First-principles data

Q: What does HSE06-D3(BJ)//r2SCAN+rVV10 give for the reaction O-Zr(NEtMe)3* + N2H4 → O-Zr(NEtMe)2(NHNH2)* + HNEtMe (co-reactant's ligand exchange; following O-H* + Zr(NEtMe)4 → O-Zr(NEtMe)3* + HNEtMe; the grafted Zr is bonded to one O and one OH of the surface) on (101) surface of α-cristobalite SiO2 with 4.9 Q³ silanols per nm² (1.63 nm² surface cell) (remark: r2SCAN+rVV10 missed its lab check on barriers; a barrierless path may exist; a higher saddle may lie on the way; a lower path may exist)?
A: The activation energy from the adsorbed state is 0.81 eV and the ETS relative to the separated reactants is -0.07 eV.

Q: What does RPBE//r2SCAN+rVV10 give for the reaction O-H* + SiHCl3 → O-SiHCl2* + HCl (first ligand exchange) on a-InGaZnO4 surface with an areal OH density of 6.9 × 10¹⁴ cm⁻² (1.16 nm² surface cell) (remark: r2SCAN+rVV10 missed its lab check on barriers; a higher saddle may lie on the way; one patch of a glass that a learned potential made; other bonds change too)?
A: The activation energy from the adsorbed state is -0.25 eV.

Task: estimate the RPBE//r2SCAN+rVV10 result for the ligand transfer F* + HCOOH → HCOO* + HF, which hands HCOO to a top Sc atom (originally bonded to 5 F) on fivefold-coordinated site on ScF3(100) (surface unit cell of 1.62 nm²) (remark: r2SCAN+rVV10 missed its lab check on barriers; a lower path may exist).
Answer: activation energy from the adsorbed state 1.93 eV, TS energy relative to separated reactants 0.94 eV and reverse reaction barrier with the products still adsorbed 1.34 eV

Task: estimate the HSE06-D3(BJ)//r2SCAN+rVV10 result for the reaction Ga-N-H* + SiH2I2 → Ga-N-SiH2I* + HI (next cycle's ligand exchange; following N-H* + GaMe3 → N-GaMe2* + CH4 and then N-GaMe2* + NH3 → N-GaMe(NH2)* + CH4 and then N-GaMe(NH2)* + NH3 → N-Ga(NH2)2* + CH4; the grafted Ga is bonded to one N and one NH2 of the surface) on β-Si3N4(0001) (NH2: 6.0/nm², NH: 6.0/nm²) (1.50 nm² surface cell) (remark: r2SCAN+rVV10 missed its lab check on barriers; a higher saddle may lie on the way).
Answer: activation energy from the adsorbed state 1.58 eV, ETS relative to the separated reactants -0.33 eV, barrier for the reverse step from an intermediate 1.53 eV and overall kinetic barrier (largest E_later − E_earlier over all pairs of states, counting desorption) 1.71 eV

Q: What does r2SCAN+rVV10 give for the etch step (*Ge)(*Si)(*SiH)GeF + HF(g) → (*Ge)(*Si)GeF2 + *SiH2 (HF breaking the Ge-Si dimer bond) on hydrogen-passivated Si0.5Ge0.5(100)-2×1 surface with a single H bonded to every dimer atom (at the Ge initially bonded to F (1.77 Å), Si (2.40 Å), Si (2.46 Å) and Ge (2.44 Å), breaking its 2.46 Å bond, 1.22 nm² cell) (remark: this method missed its lab check on barriers; one random arrangement of the alloy)?
A: The activation energy from the adsorbed state is 1.61 eV, the barrier height relative to the separated reactants is 1.03 eV and the ΔE‡_rev is 1.83 eV.

Task: estimate the r2SCAN+rVV10 result for the reaction Ga(CH3)3(g) → Ga(CH3)2* + CH3* (dissociative adsorption; Ga(CH3)2 goes to the As atom and CH3 to the Ga atom) at two bonded surface atoms (bare Ga and bare As) on adsorbate-free GaAs(110) at an in-plane lattice strain of −1.5% (surface cell area 1.31 nm²) (remark: this method missed its lab check on barriers; no saddle was found; the barrier from the intact adsorbed state is unknown).
Answer: activation energy relative to the initial point of the path 0.00 eV

Task: estimate the rev-vdW-DF2 on r2SCAN+rVV10 geometries result for the reaction Si-C + HBr → Si-Br + H-C of one molecule with one Si-C bond in amorphous SiC:H with a hydrogen content of 42 at.% (simulation cell Si40C44H60) (one site picked for a low TS, d(Si–C) = 1.9 Å, CN(attacked Si) = 4 C, CN(leaving C) = 4 Si, ∠Si–C–Si = 84°, 104°, 136° to the bond) (remark: barely checked against measurements; the glass is a bond-switching model; probably about 0.2 eV too low, to judge by coupled cluster on molecules; the highest of 2 saddles; the molecule is no longer intact at the start).
Answer: activation barrier ΔE‡ referenced to the molecule's most stable precursor state at the bond 0.49 eV

Q: What does rev-vdW-DF2//r2SCAN+rVV10 give for the etch step *HfCl + HCl(g) → *HfCl-Cl + H (on 1 O), where Cl is shared with Hf (HCl splitting its H-Cl bond; once the site has reacted with 1 HCl) on clean monoclinic HfO2(001) surface (surface unit cell of 1.06 nm²) (remark: not checked against measurements; the surface is metastable, as it has a lower form)?
A: The activation energy from the adsorbed state is 0.09 eV, the TS energy relative to separated reactants is -0.12 eV, the backward reaction barrier is 0.75 eV and the highest overall barrier between any state and a later state on the energy profile is 0.09 eV.